DFT results

Calculations on strontianite (SrCO3) [Pnma] with r²SCAN yield a high-frequency dielectric constant ε∞ (r2SCAN) of 2.64.
Calculations on rhombohedral KNa2Au3Te3 [R-3c, No. 167] with HSE06 yield a theoretical energy band gap of 0.00 eV.